First-principles data

Crystal; Symmetry; System; Functional; Median phonon MFP for thermal transport [nm]; Median velocity of the phonons responsible for heat conduction [km/s]; Median lifetime of the phonons responsible for heat conduction [ps]
Ca2RhHfO6; No. 14; at 300 K; DFT (r2SCAN); 51; 3.3; 12